Calculations on an O atom (neighbours Ga at 1.91 Å (which has 4 O), Zn at 1.94 Å (3 O), Zn at 2.02 Å (3 O), Zn at 2.21 Å (6 O); 3.03 Å from the defect) at an O vacancy (charge 0; the missing O was bonded to 1 In, 1 Ga and 2 Zn; nearest metals Ga at 1.5 Å, In at 1.9 Å, Zn at 2.2 Å, Zn at 2.5 Å and In at 3.5 Å) in amorphous InGaZnO4 generated with a cooling rate of 270 K/ps with HSE06 on r2SCAN geometries (remark: such values missed their lab check; a learned potential made the glass; the sign means little, as η is near 1) yield a quadrupole coupling C_Q of ¹⁷O of 2.80 MHz and a field-gradient asymmetry η of 0.98.